According to DFT (PBE), the vanadium niobium telluride VNbTe5 in Amm2 has a formation energy of -0.06 eV/atom.